Relaxed structures from a DFT study of an adlayer of N(CH3)2 on Al/Cu-terminated θ-CuAl2(101)

They can include metastable forms and reference structures, such as a clean host or a free molecule. Learned potentials proposed many of the starting structures, and made any amorphous part.

A slab (Al48C16Cu24H48N8), relaxed in rev-vdW-DF2 with the first 30 atoms held:
144
Lattice="12.0884 0 0 -3.0221 11.6434 0 0 0 25" pbc="T T F"
Al 3.979 2.763 6
Al 10.023 2.763 6
Al 0.957 6.644 6
Al 7.001 6.644 6
Al -2.065 10.525 6
Al 3.979 10.525 6
Cu 0 1.254 6.348
Cu 6.044 1.254 6.348
Cu 3.022 5.135 6.348
Cu 9.066 5.135 6.348
Cu 0 9.016 6.348
Cu 6.044 9.016 6.348
Al 0.957 3.626 6.696
Al 7.001 3.626 6.696
Al 3.979 7.507 6.696
Al 10.023 7.507 6.696
Al 0.957 11.388 6.696
Al 7.001 11.388 6.696
Al 2.065 1.235 7.896
Al 8.11 1.235 7.896
Al -0.957 5.116 7.896
Al 5.088 5.116 7.896
Al 2.065 8.997 7.896
Al 8.11 8.997 7.896
Cu 3.022 3.607 8.244
Cu 9.066 3.607 8.244
Cu 0 7.488 8.244
Cu 6.044 7.488 8.244
Cu 3.022 11.369 8.244
Cu 9.066 11.369 8.244
Al 8.124 5.996 8.541
Al 5.048 2.079 8.563
Al 11.115 2.086 8.567
Al 2.053 5.956 8.617
Al 5.016 9.815 8.605
Al -0.966 9.871 8.571
Al 0.977 3.587 9.68
Al 6.968 3.634 9.69
Al 6.956 11.394 9.669
Al 10.025 7.487 9.783
Al 0.996 11.324 9.787
Al 4.007 7.425 9.884
Cu 8.998 2.065 10.13
Cu 6.025 5.935 10.09
Cu 9.005 9.815 10.134
Cu 2.955 2.051 10.18
Cu -0.04 5.965 10.218
Cu 2.966 9.779 10.282
Al 4.009 4.436 10.433
Al 6.998 8.251 10.433
Al 0.995 0.448 10.516
Al 7.013 0.422 10.471
Al 10.024 4.341 10.501
Al 1.146 8.107 10.522
Al 5.069 2.087 11.378
Al 8.101 5.921 11.387
Al -0.937 9.664 11.403
Al 11.142 1.974 11.461
Al 5.048 9.74 11.584
Al 2.138 5.726 11.764
Cu 0.035 4.253 11.872
Cu 3.005 0.443 11.988
Cu 9.119 0.486 12.028
Cu 6.05 4.37 11.973
Al 7.582 2.494 12.149
Cu 9.075 8.197 12.058
Al 7.61 10.324 12.11
Cu 3.28 7.955 12.204
Al 1.638 10.168 12.432
Al 1.656 2.564 12.471
Al -1.492 6.26 12.466
H 0.286 7.956 13.596
N 8.421 1.699 13.661
H 9.9 3.231 13.692
N 2.194 8.867 13.722
N 8.107 9.413 13.683
N 0.907 11.46 13.692
H 5.314 1.411 13.78
Al 4.255 6.3 13.845
H 7.414 6.538 13.762
N 5.828 5.114 13.871
H 6.314 8.305 13.903
H -2.421 10.801 13.908
H 7.059 0.173 14.125
H 7.935 4.878 14.1
C 1.18 7.95 14.24
H -0.505 9.954 14.2
H -0.022 1.185 14.321
N 1.587 2.532 14.334
C 7.143 5.62 14.3
N -1.467 6.036 14.29
H 1.539 6.904 14.256
H 3.905 9.934 14.34
C 4.574 0.904 14.414
C 9.365 2.556 14.379
H 4.63 3.461 14.421
H -0.109 4.427 14.354
C 7.02 8.897 14.506
C 8.965 10.233 14.531
C 7.786 0.814 14.628
H 9.342 7.652 14.638
H 3.815 1.634 14.724
H 6.365 3.249 14.728
H 2.737 4.253 14.708
C 0.017 10.804 14.656
C 5.532 3.973 14.759
C 3.059 9.396 14.788
H 10.103 1.941 14.914
C 0.59 1.757 15.031
C -0.677 5.087 15.031
H 6.445 9.725 14.97
H -0.73 11.519 15.027
H 8.547 0.17 15.11
H 8.84 3.177 15.132
H 8.356 10.95 15.116
C 2.221 3.443 15.249
C 9.968 6.948 15.199
H 5.089 0.536 15.322
H 0.868 8.218 15.264
H 7.417 8.277 15.327
H 9.543 9.627 15.252
H 7.274 1.378 15.433
H 7.167 5.828 15.383
H 3.481 8.575 15.382
H 2.518 10.082 15.464
H 0.582 10.435 15.533
H -0.083 2.417 15.614
H 10.779 4.453 15.69
H 0.039 5.601 15.704
N 3.974 6.489 15.685
H 1.025 1.046 15.766
H 5.387 4.295 15.807
H -1.385 7.533 15.796
H 2.964 2.959 15.921
H 1.473 3.91 15.913
H 1.928 6.007 15.932
H 9.33 6.41 15.933
H 5.972 7.128 16.017
C 2.79 6.349 16.505
C 5.054 6.904 16.564
H 2.51 7.305 17.002
H 4.781 7.826 17.125
H 2.964 5.612 17.319
H 5.29 6.133 17.331

A slab (Al48C16Cu24H48N8), relaxed in rev-vdW-DF2 with the first 30 atoms held:
144
Lattice="12.0884 0 0 -3.0221 11.6434 0 0 0 25" pbc="T T F"
Al 3.979 2.763 6
Al 10.023 2.763 6
Al 0.957 6.644 6
Al 7.001 6.644 6
Al -2.065 10.525 6
Al 3.979 10.525 6
Cu 0 1.254 6.348
Cu 6.044 1.254 6.348
Cu 3.022 5.135 6.348
Cu 9.066 5.135 6.348
Cu 0 9.016 6.348
Cu 6.044 9.016 6.348
Al 0.957 3.626 6.696
Al 7.001 3.626 6.696
Al 3.979 7.507 6.696
Al 10.023 7.507 6.696
Al 0.957 11.388 6.696
Al 7.001 11.388 6.696
Al 2.065 1.235 7.896
Al 8.11 1.235 7.896
Al -0.957 5.116 7.896
Al 5.088 5.116 7.896
Al 2.065 8.997 7.896
Al 8.11 8.997 7.896
Cu 3.022 3.607 8.244
Cu 9.066 3.607 8.244
Cu 0 7.488 8.244
Cu 6.044 7.488 8.244
Cu 3.022 11.369 8.244
Cu 9.066 11.369 8.244
Al -1.015 9.83 8.519
Al 5.045 2.072 8.582
Al 11.071 2.064 8.554
Al 2.075 5.992 8.581
Al 8.082 5.976 8.61
Al 5.096 9.869 8.588
Al 0.945 3.593 9.64
Al 0.914 11.36 9.565
Al 6.995 3.584 9.669
Al 10.057 7.451 9.75
Al 7.018 11.374 9.835
Al 3.964 7.428 9.992
Cu 3.02 9.826 10.094
Cu 2.929 2.098 10.156
Cu 8.962 2.05 10.174
Cu 0.002 5.933 10.236
Cu 9.023 9.835 10.186
Cu 5.981 5.983 10.301
Al 4.109 4.333 10.372
Al 0.875 0.491 10.492
Al 10.03 4.357 10.455
Al 1.164 8.115 10.535
Al 7.137 8.22 10.482
Al 6.995 0.504 10.551
Al -0.85 9.75 11.335
Al 11.049 2.034 11.45
Al 5.144 9.772 11.449
Al 4.977 1.92 11.571
Al 2.144 5.561 11.62
Al 8.082 5.857 11.57
Cu 2.965 0.41 11.812
Cu 0.061 4.173 11.899
Cu 6.161 4.172 11.919
Cu 9.342 8.14 11.967
Al 1.698 10.522 12.05
Cu 8.987 0.549 12.095
Cu 3.165 8.441 12.158
Al -1.429 6.18 12.43
Al 7.747 10.197 12.432
Al 1.511 2.311 12.532
Al 4.724 6.611 12.802
Al 7.346 2.264 12.967
N 3.068 5.587 13.348
H 4.514 4.032 13.495
H 9.528 3.901 13.722
N 8.802 9.135 13.651
N 2.209 9.679 13.666
N 6.967 11.43 13.699
H 11.772 0.942 13.826
H 1.635 7.064 13.79
H -1.729 10.589 13.764
H 3.784 11.079 13.843
H 0.392 8.636 13.915
C 3.631 4.417 14.038
H 2.91 3.595 14.132
H 7.257 7.775 14.133
N -1.385 5.594 14.195
C 2.126 6.219 14.285
H 5.611 9.909 14.268
H 2.998 0.528 14.438
C 10.834 0.778 14.369
N 1.556 2.057 14.366
H 6.767 5.012 14.403
C -2.254 9.855 14.396
H 10.334 1.753 14.467
H 4.935 2.058 14.452
N 5.489 6.693 14.49
C 1.109 9.222 14.509
C 3.028 10.587 14.468
C 9.83 4.507 14.594
H 1.355 5.493 14.573
C 8.184 8.175 14.563
H 0.215 3.637 14.689
C 6.147 10.758 14.712
N 7.017 2.187 14.794
H 8.874 7.339 14.758
H -1.513 9.15 14.805
H 0.565 10.084 14.938
H 2.39 11.367 14.915
H 3.964 4.718 15.043
H 4.201 8.265 15.031
C 2.384 1.143 15.118
H 8.915 4.876 15.096
C 6.351 5.73 15.129
H -0.325 7.17 15.132
H 2.631 6.579 15.195
H 5.414 11.447 15.157
C 5.652 2.183 15.277
C 0.829 2.927 15.264
H 10.339 3.839 15.314
H 3.532 10.063 15.298
H 9.389 10.392 15.254
H 11.105 0.437 15.386
C -0.917 6.284 15.381
H 1.476 8.611 15.354
C 4.931 7.581 15.486
H 7.948 8.646 15.537
H 6.788 10.373 15.525
H 8.96 2.226 15.637
H 7.197 6.211 15.662
H 1.776 0.461 15.751
H 3.064 1.684 15.808
H 5.399 3.115 15.821
C 7.908 2.246 15.934
H 0.167 2.358 15.95
H 1.518 3.513 15.913
H 5.806 5.147 15.904
H 5.482 1.353 15.994
H -0.293 5.621 16.017
H 10.325 6.614 16.02
H 5.71 8.194 15.988
H 4.414 7.019 16.297
H 7.74 3.168 16.531
H 7.74 1.391 16.625

A slab (Al48C16Cu24H48N8), relaxed in rev-vdW-DF2 with the first 30 atoms held:
144
Lattice="12.0884 0 0 -3.0221 11.6434 0 0 0 25" pbc="T T F"
Al 3.979 2.763 6
Al 10.023 2.763 6
Al 0.957 6.644 6
Al 7.001 6.644 6
Al -2.065 10.525 6
Al 3.979 10.525 6
Cu 0 1.254 6.348
Cu 6.044 1.254 6.348
Cu 3.022 5.135 6.348
Cu 9.066 5.135 6.348
Cu 0 9.016 6.348
Cu 6.044 9.016 6.348
Al 0.957 3.626 6.696
Al 7.001 3.626 6.696
Al 3.979 7.507 6.696
Al 10.023 7.507 6.696
Al 0.957 11.388 6.696
Al 7.001 11.388 6.696
Al 2.065 1.235 7.896
Al 8.11 1.235 7.896
Al -0.957 5.116 7.896
Al 5.088 5.116 7.896
Al 2.065 8.997 7.896
Al 8.11 8.997 7.896
Cu 3.022 3.607 8.244
Cu 9.066 3.607 8.244
Cu 0 7.488 8.244
Cu 6.044 7.488 8.244
Cu 3.022 11.369 8.244
Cu 9.066 11.369 8.244
Al 11.118 2.091 8.547
Al 5.054 2.064 8.59
Al 8.045 5.949 8.577
Al 2.062 5.983 8.554
Al -0.996 9.86 8.564
Al 5.085 9.883 8.58
Al 0.945 3.598 9.749
Al 9.983 7.52 9.666
Al 0.975 11.338 9.658
Al 7.007 3.546 9.77
Al 4.017 7.467 9.758
Al 7.014 11.398 9.828
Cu 9.032 2.048 10.13
Cu -0.043 5.924 10.104
Cu 2.958 2.078 10.185
Cu 5.976 5.924 10.245
Cu 2.976 9.816 10.188
Cu 8.959 9.864 10.209
Al 4.109 4.274 10.447
Al 10.068 4.35 10.385
Al 0.896 0.506 10.495
Al 7.06 0.538 10.527
Al 1.01 8.195 10.506
Al 7.034 8.201 10.48
Al 11.113 2.109 11.431
Al 2.077 5.787 11.391
Al -0.957 9.733 11.439
Al 5.09 9.852 11.402
Al 8.095 5.815 11.47
Al 5.052 1.862 11.571
Cu 3.007 0.345 11.825
Cu 9.168 8.162 11.947
Cu 6.247 4.079 12.029
Cu 0.092 4.322 12.042
Cu 3.044 8.146 11.979
Cu 9.041 0.628 12.122
Al -1.439 6.36 12.082
Al 1.662 10.314 12.331
Al 1.638 2.454 12.424
Al 4.692 6.152 12.416
Al 7.587 10.159 12.453
Al 7.39 2.187 13.181
H 0.025 0.645 13.606
H 3.349 4.075 13.568
N -0.878 5.43 13.624
H 9.663 4 13.667
N 5.315 4.84 13.679
N 3.931 7.407 13.66
N 8.487 8.969 13.696
N 7.1 11.549 13.705
H 7.046 7.463 13.836
H 5.462 8.84 13.758
H 0.519 6.951 13.996
H -1.992 10.317 14.042
H 4.545 2.886 14.076
H 3.046 0.505 14.208
C 11.209 0.744 14.219
H 10.945 1.815 14.229
N 1.809 2.209 14.242
C 4.264 3.951 14.163
H 2.434 5.982 14.155
H -0.002 8.923 14.161
N 1.742 10.08 14.169
H 7.163 5.605 14.344
C 10.23 4.646 14.355
C 4.684 8.408 14.399
H 5.295 10.739 14.448
C 7.822 7.926 14.451
C -0.164 6.3 14.553
C 3.033 6.77 14.629
C 9.488 9.571 14.573
H 3.262 11.49 14.582
H 0.682 3.908 14.655
H 8.547 7.142 14.743
H 4.012 9.207 14.727
C 6.239 5.197 14.759
C 6.242 11.126 14.822
C 2.493 1.142 14.923
H 9.509 5.291 14.898
C 0.638 9.466 14.865
H -1.927 8.79 14.963
N 7.355 2.22 15.062
H 10.731 4.019 15.11
H -0.875 6.934 15.118
H 2.356 7.52 15.063
C 2.482 10.903 15.09
H 9.443 2.493 15.248
C 1.199 3.105 15.193
H 4.014 4.154 15.219
H 11.476 0.458 15.252
H 6.527 4.307 15.324
H 0.423 5.731 15.297
H 5.167 7.975 15.295
H 7.36 8.311 15.382
H 9.014 10.058 15.448
H 0.014 10.218 15.39
H 6.736 10.35 15.438
H 9.027 0.327 15.476
H 1.794 0.49 15.491
H 5.309 1.886 15.499
H 5.795 5.932 15.459
H 3.609 6.319 15.459
H 0.98 8.754 15.648
H 1.804 11.6 15.611
H 3.218 1.535 15.668
C 8.531 2.553 15.844
H 0.464 2.592 15.851
H 1.951 3.567 15.87
H 2.97 10.307 15.894
C 6.262 2.06 16.001
H 8.461 3.574 16.28
H 6.138 2.956 16.648
H 6.455 1.212 16.69
H 8.652 1.862 16.706

A slab (Al48C18Cu24H54N9), relaxed in rev-vdW-DF2 with the first 30 atoms held:
153
Lattice="12.0884 0 0 -3.0221 11.6434 0 0 0 25" pbc="T T F"
Al 3.979 2.763 6
Al 10.023 2.763 6
Al 0.957 6.644 6
Al 7.001 6.644 6
Al -2.065 10.525 6
Al 3.979 10.525 6
Cu 0 1.254 6.348
Cu 6.044 1.254 6.348
Cu 3.022 5.135 6.348
Cu 9.066 5.135 6.348
Cu 0 9.016 6.348
Cu 6.044 9.016 6.348
Al 0.957 3.626 6.696
Al 7.001 3.626 6.696
Al 3.979 7.507 6.696
Al 10.023 7.507 6.696
Al 0.957 11.388 6.696
Al 7.001 11.388 6.696
Al 2.065 1.235 7.896
Al 8.11 1.235 7.896
Al -0.957 5.116 7.896
Al 5.088 5.116 7.896
Al 2.065 8.997 7.896
Al 8.11 8.997 7.896
Cu 3.022 3.607 8.244
Cu 9.066 3.607 8.244
Cu 0 7.488 8.244
Cu 6.044 7.488 8.244
Cu 3.022 11.369 8.244
Cu 9.066 11.369 8.244
Al 11.026 2.018 8.492
Al 5.114 2.108 8.601
Al 2.072 5.992 8.585
Al 8.056 5.967 8.627
Al -0.992 9.832 8.558
Al 5.102 9.911 8.55
Al 0.925 3.531 9.527
Al 4.023 7.505 9.729
Al 0.949 11.385 9.67
Al 7.034 3.6 9.934
Al 10.036 7.434 9.906
Al 7.04 11.386 9.85
Cu 2.965 2.1 10.126
Cu 9.007 2.04 10.167
Cu 0.042 5.9 10.187
Cu 2.997 9.895 10.21
Cu 9.031 9.852 10.207
Al 1.004 0.487 10.449
Al 4.042 4.319 10.41
Al 10.085 4.362 10.361
Cu 5.959 5.958 10.362
Al 6.99 0.596 10.549
Al 1.128 8.208 10.468
Al 7.182 8.155 10.583
Al 11.151 1.964 11.305
Al 5.219 9.885 11.289
Al -0.793 9.81 11.361
Al 4.978 1.927 11.61
Al 8.148 5.706 11.715
Cu 0.244 4.038 11.78
Cu 2.982 0.491 11.899
Cu 3.186 8.298 11.995
Cu 9.309 8.337 12.111
Cu 8.881 0.603 12.201
Cu 6.052 4.158 12.171
Al 1.596 6.14 12.162
Al -1.236 6.338 12.349
Al 1.724 10.57 12.404
Al 4.29 6.046 12.48
Al 7.673 10.491 12.593
Al 1.472 2.224 12.915
H 9.829 3.44 12.889
Al 7.25 2.236 13.246
H -2.051 11.164 13.2
H 3.086 3.831 13.273
N 9.371 5.453 13.334
H 6.431 7.573 13.425
H 11.205 1.803 13.627
N 4.31 7.605 13.586
C 9.56 4.075 13.741
N 0.215 6.53 13.677
H 0.287 8.638 13.685
H 5.76 9.173 13.694
H 4.185 10.472 13.657
N 4.864 4.782 13.789
N 8.817 9.519 13.844
N 9.948 0.103 13.926
C 5.621 8.109 13.953
C 3.831 3.807 14.086
C -2.213 10.513 14.076
H 4.21 2.779 14.166
H 8.618 3.719 14.19
H 0.392 4.509 14.211
H 8.609 7.174 14.194
N 2.156 10.359 14.195
H -1.249 10.036 14.299
C 10.67 1.263 14.42
C 0.097 7.81 14.379
H 10.341 3.984 14.509
C 8.942 6.193 14.524
C 3.542 10.519 14.55
H 3.165 0.734 14.571
C 0.324 5.488 14.703
H 2.895 6.438 14.653
C 3.417 7.406 14.742
N 1.54 2.044 14.775
H 6.229 6 14.83
H -0.911 7.937 14.81
H 2.657 8.191 14.798
H 9.974 1.961 14.902
H -2.467 11.168 14.923
H 5.244 1.344 14.96
H 3.302 4.059 15.027
C 5.597 5.128 15.002
H 8.119 5.67 15.032
H 5.774 8.008 15.039
H 3.731 11.485 15.025
H 5.864 10.268 15.082
H 11.409 0.963 15.175
N 7.135 2.268 15.155
H 0.815 7.859 15.207
H 7.619 8.396 15.242
C 8.482 9.063 15.204
H 0.31 10.211 15.235
C 6.267 11.274 15.159
H 6.244 4.298 15.314
H 1.234 5.629 15.313
H 9.756 6.316 15.259
H 3.877 9.746 15.269
H 8.489 0.328 15.438
C 2.562 1.211 15.36
H -0.531 5.494 15.401
C 1.379 10.334 15.42
H -0.104 3.156 15.543
C 5.885 1.801 15.726
H 3.982 7.382 15.687
H 9.342 8.542 15.663
H 4.9 5.361 15.831
C 0.825 2.675 15.863
H 8.27 9.925 15.853
H 2.126 0.409 15.994
H 3.237 1.789 16.024
H 8.919 3.123 15.993
H 1.509 11.252 16.016
H 6.996 11.279 15.989
H 1.712 9.504 16.08
H 5.316 2.622 16.211
C 7.95 2.703 16.28
H 1.446 3.439 16.385
H 6.063 1.043 16.517
H 0.548 1.929 16.64
H 7.421 3.479 16.876
H 8.15 1.865 16.981

A slab (Al48C18Cu24H54N9), relaxed in rev-vdW-DF2 with the first 30 atoms held:
153
Lattice="12.0884 0 0 -3.0221 11.6434 0 0 0 25" pbc="T T F"
Al 3.979 2.763 6
Al 10.023 2.763 6
Al 0.957 6.644 6
Al 7.001 6.644 6
Al -2.065 10.525 6
Al 3.979 10.525 6
Cu 0 1.254 6.348
Cu 6.044 1.254 6.348
Cu 3.022 5.135 6.348
Cu 9.066 5.135 6.348
Cu 0 9.016 6.348
Cu 6.044 9.016 6.348
Al 0.957 3.626 6.696
Al 7.001 3.626 6.696
Al 3.979 7.507 6.696
Al 10.023 7.507 6.696
Al 0.957 11.388 6.696
Al 7.001 11.388 6.696
Al 2.065 1.235 7.896
Al 8.11 1.235 7.896
Al -0.957 5.116 7.896
Al 5.088 5.116 7.896
Al 2.065 8.997 7.896
Al 8.11 8.997 7.896
Cu 3.022 3.607 8.244
Cu 9.066 3.607 8.244
Cu 0 7.488 8.244
Cu 6.044 7.488 8.244
Cu 3.022 11.369 8.244
Cu 9.066 11.369 8.244
Al 11.125 2.101 8.542
Al -1.019 9.85 8.549
Al 5.093 9.881 8.533
Al 5.024 2.057 8.573
Al 8.051 5.938 8.572
Al 2.084 6.023 8.579
Al 1.017 3.601 9.671
Al 10.008 7.493 9.675
Al 6.965 3.519 9.809
Al 4.005 7.494 9.839
Al 0.976 11.314 9.756
Al 7.013 11.388 9.77
Cu 3.002 9.829 10.141
Cu 9.034 2.058 10.159
Cu 5.971 5.922 10.239
Cu -0.054 6.038 10.169
Cu 8.964 9.877 10.223
Cu 3.045 2.017 10.29
Al 10.089 4.387 10.402
Al 7.055 8.158 10.402
Al 0.989 0.489 10.498
Al 7.015 0.579 10.479
Al 4.146 4.213 10.478
Al 0.994 8.36 10.556
Al 5.121 9.837 11.291
Al 11.2 2.142 11.367
Al 2.089 5.892 11.386
Al 8.099 5.741 11.472
Al -1.011 9.755 11.505
Cu 0.102 4.346 11.828
Cu 9.153 8.05 11.843
Cu 3.083 0.307 12.028
Cu 9.272 0.632 12.084
Al 5.196 1.684 12.055
Cu 6.201 4.176 12.054
Cu 2.896 8.374 12.124
Al 1.657 2.534 12.442
Al 4.641 6.317 12.403
Al 7.54 10.01 12.4
Al -1.504 6.186 12.475
H 0.376 0.158 13.194
Al 7.686 2.638 13.304
H 3.128 4.409 13.312
Al 1.116 10.047 13.281
H 4.616 11.634 13.277
H 6.696 7.303 13.559
N 8.279 8.669 13.558
H 3.039 10.944 13.572
H 4.119 3.031 13.738
N 5.149 4.92 13.669
N 3.983 7.599 13.696
H 5.539 9.001 13.705
N 7.386 11.457 13.653
H 0.622 7.144 13.767
C 6.754 0.094 13.934
C 11.693 0.468 13.921
N 6.178 1.43 13.87
H 11.651 1.557 13.885
H 10.413 3.046 13.876
C 3.972 4.102 13.947
H -2.239 9.981 13.982
H 2.503 6.184 14.234
H 8.2 6.669 14.221
C 7.572 7.568 14.166
N 1.616 2.667 14.284
H 0.403 4.394 14.324
N -1.238 6.312 14.305
C 4.741 8.638 14.365
C 9.307 9.162 14.464
H 4.103 9.493 14.602
H 2.738 0.958 14.698
C 0.011 6.948 14.664
C 3.095 6.984 14.691
H -2.048 8.379 14.678
H 6.979 5.098 14.761
H 5.908 10.494 14.837
H -0.034 0.193 14.924
N 8.568 2.969 14.896
C 10.012 2.988 14.9
C 5.898 5.216 14.904
C 6.677 11.257 14.928
C 0.979 3.743 15.002
H 3.646 4.203 14.993
H 4.031 11.5 14.963
H 2.396 7.726 15.095
H -1.05 10.719 15.148
H 4.653 0.893 15.238
C 5.497 1.592 15.178
C 2.202 1.759 15.226
H 7.241 7.818 15.193
H -0.141 7.916 15.174
N 0.981 10.143 15.161
H 9.212 0.538 15.275
H 5.139 2.607 15.337
H 9.204 5.447 15.317
H 5.701 6.232 15.28
H 5.191 8.284 15.312
H 10.431 2.094 15.399
H 0.598 6.313 15.354
H 8.879 9.525 15.42
H 10.403 3.843 15.456
H 1.718 4.371 15.549
C 10.094 6.059 15.511
H 3.668 6.559 15.538
H 5.6 4.526 15.706
H 7.382 10.926 15.712
H 0.29 3.353 15.776
H 2.963 9.737 15.83
C -0.278 10.383 15.841
H 1.434 1.298 15.883
H 2.914 2.268 15.912
H 6.192 1.339 15.991
H 9.765 6.995 16.011
C 1.952 9.887 16.209
C 8.121 3.014 16.278
H -1.363 5.534 16.258
H 7.046 3.178 16.372
H -0.649 9.48 16.375
H -0.158 11.17 16.613
H 8.376 2.082 16.832
H 8.627 3.838 16.821
H 1.686 8.991 16.812
H 1.985 10.739 16.921

A slab (Al48C18Cu24H54N9), relaxed in rev-vdW-DF2 with the first 30 atoms held:
153
Lattice="12.0884 0 0 -3.0221 11.6434 0 0 0 25" pbc="T T F"
Al 3.979 2.763 6
Al 10.023 2.763 6
Al 0.957 6.644 6
Al 7.001 6.644 6
Al -2.065 10.525 6
Al 3.979 10.525 6
Cu 0 1.254 6.348
Cu 6.044 1.254 6.348
Cu 3.022 5.135 6.348
Cu 9.066 5.135 6.348
Cu 0 9.016 6.348
Cu 6.044 9.016 6.348
Al 0.957 3.626 6.696
Al 7.001 3.626 6.696
Al 3.979 7.507 6.696
Al 10.023 7.507 6.696
Al 0.957 11.388 6.696
Al 7.001 11.388 6.696
Al 2.065 1.235 7.896
Al 8.11 1.235 7.896
Al -0.957 5.116 7.896
Al 5.088 5.116 7.896
Al 2.065 8.997 7.896
Al 8.11 8.997 7.896
Cu 3.022 3.607 8.244
Cu 9.066 3.607 8.244
Cu 0 7.488 8.244
Cu 6.044 7.488 8.244
Cu 3.022 11.369 8.244
Cu 9.066 11.369 8.244
Al 11.115 2.118 8.537
Al -1.029 9.839 8.538
Al 5.102 9.874 8.538
Al 5.039 2.068 8.572
Al 8.023 5.91 8.6
Al 2.119 6.023 8.591
Al 0.989 3.624 9.682
Al 10.007 7.456 9.705
Al 0.969 11.304 9.745
Al 7.039 11.391 9.742
Al 6.949 3.509 9.881
Al 4.016 7.479 9.862
Cu -0.008 6.014 10.088
Cu 3.028 9.834 10.135
Cu 9.037 2.115 10.214
Cu 8.994 9.836 10.201
Cu 3.023 2.024 10.27
Cu 5.952 5.923 10.281
Al 7.155 0.488 10.388
Al 10.055 4.47 10.411
Al 0.963 0.482 10.519
Al 4.064 4.262 10.516
Al 7.09 8.149 10.455
Al 1.03 8.33 10.541
Al 11.237 2.192 11.335
Al 5.188 9.81 11.323
Al 8.099 5.797 11.493
Al 2.027 5.877 11.491
Al -0.971 9.731 11.471
Al 5.164 1.603 11.741
Cu 0.006 4.444 11.858
Cu 9.247 8.038 11.93
Cu 3.017 0.315 11.998
Cu 9.312 0.565 12.015
Cu 6.054 4.123 12.067
Cu 2.951 8.409 12.073
Al 1.775 2.793 12.386
Al 7.719 10.16 12.377
Al 4.625 6.235 12.503
Al 7.66 2.411 12.832
Al -1.53 6.19 12.845
H 10.209 3.43 13.306
Al 1.072 10.175 13.333
H 0.209 0.89 13.369
H 4.665 11.455 13.375
N 6.169 1.275 13.459
N 8.505 8.92 13.595
H 3.075 10.771 13.583
N 3.866 7.581 13.676
H 5.594 8.754 13.717
N 7.412 11.571 13.656
N 5.399 5.042 13.846
H 7.038 7.464 13.809
C 6.727 0.004 13.878
H -2.054 10.348 13.854
H 0.357 7.435 14.025
C 11.492 0.826 14.111
H 4.566 2.477 14.103
H 9.236 4.677 14.09
H 7.462 5.483 14.07
N 1.745 2.889 14.229
C 9.628 3.644 14.222
H 2.223 6.373 14.211
H 11.122 1.837 14.323
H 3.407 4.42 14.298
H 0.552 4.628 14.307
N 8.578 2.688 14.42
C 7.81 7.95 14.408
C 4.776 8.459 14.383
C 9.545 9.533 14.407
C 5.304 1.792 14.531
H 2.721 1.08 14.591
C 2.78 7.236 14.591
H 5.926 10.406 14.623
C 6.581 5.25 14.677
N -1.343 6.422 14.697
H 2.086 8.079 14.691
H -1.781 8.79 14.672
H 4.269 9.376 14.707
C 4.342 4.692 14.804
H 8.513 7.188 14.756
C 6.678 11.156 14.855
H 11.935 0.44 15.045
H 4.763 0.956 14.992
C 1.044 3.905 14.977
C -0.114 7.122 14.972
H 3.854 11.62 14.966
C 2.26 1.91 15.144
H 10.337 3.675 15.063
H 6.796 4.33 15.236
N 1.021 10.298 15.219
H 9.201 0.37 15.318
H 5.874 2.324 15.306
H 5.194 7.974 15.287
H 7.345 8.416 15.299
H 9.133 9.942 15.349
H -0.989 10.953 15.343
H 6.423 6.057 15.421
H 4.643 3.859 15.454
H 4.175 5.535 15.488
H 0.602 6.489 15.532
H 0.26 3.457 15.625
H 3.152 7.003 15.606
H -0.268 8.033 15.581
H 7.367 10.728 15.606
H 1.728 4.455 15.66
H 1.456 1.501 15.788
H 3.016 2.337 15.839
C 8.336 2.459 15.832
H 3.01 9.761 15.764
H 9.163 5.591 15.864
H 7.648 1.622 16.004
C 10.134 6.089 15.965
C -0.169 10.631 15.982
C 2.048 10.019 16.207
H 9.285 2.221 16.353
H 7.915 3.341 16.364
H -1.298 5.421 16.567
H 9.976 7.004 16.575
H -0.52 9.778 16.602
H 0.044 11.46 16.69
H 1.758 9.176 16.872
H 2.205 10.899 16.867
